Computed values

Q: What does r²SCAN+rVV10 give for hexagonal MoNbSeTe₃ in P6̄m2, hexagonal (-1.5% uniaxial strain parallel to [11̄00])?
A: The mean transverse normal strain is 0.414 %.

Q: What does r²SCAN give for MoP in P-6m2 (+1.2% shear strain between [11-20] and [0001])?
A: The average nearest-neighbor distance is 2.441 Å, the smallest first-neighbour distance of molybdenum is 2.441 Å and the d_max from Mo to its first coordination shell is 2.466 Å.

Task: estimate the r²SCAN result for rhombohedral LaB₂C in R3̄m, rhombohedral (remark: without LO-TO splitting).
Answer: top zone-centre optical mode 1344 1/cm

Task: estimate the r²SCAN result for hexagonal manganese oxide (Mn₃O) in P6₃22, hexagonal (with the lattice vectors of Mn₃N).
Answer: net magnetization 2.53 μ_B/atom

Q: What does HISS give for tetragonal scandium manganese germanide (ScMnGe) in P4/nmm, tetragonal?
A: The volume is 18.4 A^3/atom.

Q: What does r²SCAN give for monoclinic dialuminum trisulfide in Cm, monoclinic?
A: The CBM effective mass is 0.48 m_e.

Task: estimate the optPBE-vdW result for rhombohedral iridium indium fluoride (IrInF₆) in R3̄m, rhombohedral (remark: doubtful: it relaxed to a cell whose proportions differ from the given one's by over 8%).
Answer: CBM effective mass 1.13 m_e

Q: What does PET-OMAD-S (machine-learned potential) give for V2Pd in Cmmm?
A: The formation enthalpy is -0.08 eV/atom.

Q: What does rMS-RPBEl give for orthorhombic silver silicide (Ag₅Si) in Amm2, orthorhombic?
A: The DOS within ~0.2 eV of EF is 0.308 states/eV per atom.

Task: estimate the HSE result for orthorhombic intermetallic Ba₂CdBi₂ in Cmc2₁, orthorhombic.
Answer: volume 40.2 A^3/atom

Task: estimate the mBEEF result for tetragonal intermetallic Ru₂CuAl in P4/mmm, tetragonal.
Answer: volume 12.7 A^3/atom

Task: estimate the PET-OMat-S (machine-learned potential) result for Nb4Ru3PtSi8 in I-42m.
Answer: volume 15.3 A^3/atom

Q: What does GGA-PBEsol give for rhombohedral manganese aluminum hafnium oxide (MnAl₂HfO₆) in R3, rhombohedral (remark: not the ground state)?
A: The volume is 9.9 A^3/atom.

Task: estimate the rVV10 result for monoclinic iridium tin telluride (IrSnTe₄) in P2/m, monoclinic.
Answer: DOS within ~0.2 eV of EF 0.425 states/eV per atom, Voigt–Reuss–Hill shear modulus 24.61 GPa, Hill-averaged Young's modulus 63.30 GPa, ν_VRH 0.286, longitudinal sound velocity vl (polycrystalline) 3.232 km/s and transverse acoustic velocity vT in polycrystalline form 1.769 km/s

Q: What does PBEsol+D3(BJ) give for monoclinic C₄H₈N₂S₂ in C2/c, monoclinic?
A: The hole conductivity effective mass (directional harmonic mean) is 3.000 m_e.

Q: What does OFR2 give for Mo3MnSe8 in R-3m?
A: The DOS within ~0.4 eV of EF is 0.586 states/eV per atom, the spin polarisation in the vicinity of the Fermi level is 15.55 % and the largest local spin magnetic moment μ_spin is 3.099 μB.

Task: estimate the DFT-LDA result for cubic Pb₃SiO in Pm3̄m, cubic.
Answer: formation enthalpy -0.12 eV/atom

Task: estimate the r²SCAN result for La2SbO2 in I4/mmm.
Answer: formation enthalpy -3.01 eV/atom

Task: estimate the GGA-PBEsol result for tetragonal barium technetium selenide (Ba₂TcSe₄) in I4/mmm, tetragonal (+1.2% (100) biaxial strain).
Answer: volume 27.4 A^3/atom

Q: What does BEEF-vdW give for cubic rubidium niobium chloride (Rb₂NbCl₆) in Fm3̄m, cubic?
A: The volume is 30.8 A^3/atom.

Task: estimate the GGA-PBEsol result for orthorhombic strontium molybdenum trioxide (-0.8% (001) biaxial strain).
Answer: volume 12.2 A^3/atom

Q: What does r²SCAN give for CaZnCdSO6 in R3?
A: The CBM effective mass is 0.33 m_e.

Q: What does MACE-MPA-0 (machine-learned potential) give for cubic yttrium gallium oxide (Y₃GaO) in Pm3̄m, cubic?
A: The longitudinal sound velocity vl (polycrystalline) is 4.995 km/s, the transverse acoustic velocity vT in polycrystalline form is 2.819 km/s and the ΘD (elastic) is 338.7 K.

Q: What does rSCAN give for orthorhombic intermetallic WTi₂Al₃ in Amm2, orthorhombic (-2.4% uniaxial strain parallel to [001])?
A: The DOS within ~0.2 eV of EF is 0.645 states/eV per atom.